Formula; System; Method; Remark; E_th (thermochemical, 0 K) [eV]
electron-induced heterolytic cleavage TaFCl2 → TaFCl⁺ + Cl⁻ in the gas phase; -; ωB97M-V//ωB97X-D3(BJ); "not checked against measurements; a ground state's spin is unsure; spin-contaminated"; 9.29
the gas-phase dissociative electron attachment e⁻ + Si(O)H → SiO⁻ + H; -; ωB97M-V//ωB97X-D3(BJ); not checked against measurements; 0.82
gas-phase dissociative electron attachment e⁻ + Cu(OtBu) → Cu + OtBu⁻; -; ωB97M-V//ωB97X-D3(BJ); not checked against measurements; 0.87
gas-phase electron–TaClBr3 collision process yielding the TaClBr2⁺ fragment ion, a neutral Br atom and 2 free electrons; -; PBE0-D3(BJ)//ωB97X-D3(BJ); not checked against measurements; 11.15
gas-phase dissociative ionization e⁻ + TiF2(NMe2)2 → TiF(NMe2)2 + F⁺ + 2 e⁻; -; B2GP-PLYP-D3(BJ)//ωB97X-D3(BJ); not checked against measurements; 23.59
gas-phase dissociative ionization e⁻ + WOCl4(NCMe) → WOCl4⁺ + MeCN + 2 e⁻; NCMe: acetonitrile; PBE0-D3(BJ)//ωB97X-D3(BJ); not checked against measurements; 10.93
gas-phase dissociative electron attachment e⁻ + Zn(CH2Ph)Cl → ZnCl + CH2Ph⁻; -; r2SCAN-D4//ωB97X-D3(BJ); not checked against measurements; 1.62
gas-phase ion-pair formation e⁻ + tBuBr → tBu⁺ + Br⁻ + e⁻; parent molecule: tert-butyl bromide; CCSD(T)//ωB97X-D3(BJ); not checked against measurements; 6.52
gas-phase DEA reaction MoCl3I + e⁻ → MoCl2I⁻ + Cl; -; ωB97M-V//ωB97X-D3(BJ); not checked against measurements; 0.61
gas-phase dissociative ionization e⁻ + Mg(OH)(OMe) → Mg(OH)⁺ + OCH3 + 2 e⁻; -; ωB97M-V//ωB97X-D3(BJ); not checked against measurements; 11.39
gas-phase ion-pair process e⁻ + Rh(CO)(PF3) → Rh(CO)⁺ + PF3⁻ + e⁻; -; PBE0-D3(BJ)//ωB97X-D3(BJ); not checked against measurements; 9.62
free-electron attachment to gas-phase Pt(OAc) producing the atomic platinum anion and neutral OAc; -; ωB97M-V//ωB97X-D3(BJ); "not checked against measurements; unsure, as CCSD(T) disagrees"; 1.33
gas-phase DEA reaction GaHBr2 + e⁻ → GaBr2⁻ + H; -; r2SCAN-D4//ωB97X-D3(BJ); not checked against measurements; 0.07
gas-phase ion-pair process e⁻ + AsH2(OH) → AsH2⁺ + OH⁻ + e⁻; -; PBE0-D3(BJ)//ωB97X-D3(BJ); not checked against measurements; 11.08
gas-phase electron–Ta(GeH3)Cl4 collision process yielding the Ta(GeH3)Cl3⁺ fragment ion, a neutral Cl atom and 2 free electrons; -; r2SCAN-D4//ωB97X-D3(BJ); not checked against measurements; 11.00
ion-pair dissociation of gaseous SnI into Sn⁺ and I⁻ by electron impact; -; ωB97M-V//ωB97X-D3(BJ); not checked against measurements; 6.78
electron-induced heterolytic cleavage MnI2 → MnI⁺ + I⁻ in the gas phase; -; B2GP-PLYP-D3(BJ)//ωB97X-D3(BJ); not checked against measurements; 7.89
electron-induced heterolytic cleavage InH2I → InHI⁺ + H⁻ in the gas phase; -; B2GP-PLYP-D3(BJ)//ωB97X-D3(BJ); not checked against measurements; 9.27
gas-phase dissociative ionization e⁻ + Sn(iPr)(NMe2)3 → Sn(NMe2)3 + iPr⁺ + 2 e⁻; -; ωB97M-V//ωB97X-D3(BJ); not checked against measurements; 9.64
gas-phase dissociative ionization e⁻ + Si(OH)(OMe)2 → Si(OMe)2⁺ + OH + 2 e⁻; -; B2GP-PLYP-D3(BJ)//ωB97X-D3(BJ); not checked against measurements; 11.80
gas-phase dissociative ionization e⁻ + Ru(allyl)Br(CO)3 → Ru(allyl)Br(CO)2⁺ + CO + 2 e⁻; -; PBE0-D3(BJ)//ωB97X-D3(BJ); not checked against measurements; 9.63
gas-phase ion-pair formation e⁻ + PH(iPr) → P(iPr)⁺ (rearranged) + H⁻ + e⁻; -; B2GP-PLYP-D3(BJ)//ωB97X-D3(BJ); not checked against measurements; 10.61
the gas-phase dissociative electron attachment e⁻ + GaMe(tBu) → Ga(tBu) + CH3⁻; -; PBE0-D3(BJ)//ωB97X-D3(BJ); not checked against measurements; 1.58
gas-phase DEA reaction PbF4 + e⁻ → PbF3 + F⁻; -; r2SCAN-D4//ωB97X-D3(BJ); not checked against measurements; -0.34